Simulation summary

Q: What does HSE06 on r2SCAN+rVV10 geometries give for a vacuum-separated HfO₂ (001) slab containing 6 cation planes and constructed from the non-centrosymmetric orthorhombic structure (space group Pca2_1) (polar axis c, with 4 H2O taken up on each face per 26 Å² cell, faces named by its polarization as cut) (remark: not checked against measurements; the film left that phase as it relaxed, and what it became depends on the search; some molecules are loosely bound and turn easily; sensitive to the arrangement of H; the k-mesh can miss a band edge)?
A: The ionisation energy I of the surface with negative bound charge is 7.39 eV and the E_vac − E_CBM at the negative polar face is 2.63 eV.

Q: What does r2SCAN+rVV10 give for a vacuum-separated ZrO₂ (011) slab containing 8 cation planes and constructed from the non-centrosymmetric orthorhombic structure (space group Pca2_1) (polar axis c, with 3 × (O replaced by 2 F) on each face per 38 Å² cell) (remark: not checked against measurements; the k-mesh can miss a band edge)?
A: The ionisation energy of the positively polarised face is 8.95 eV, the electron affinity (positive polarization face) is 4.60 eV and the E_vac − E_CBM at the negative polar face is 4.97 eV.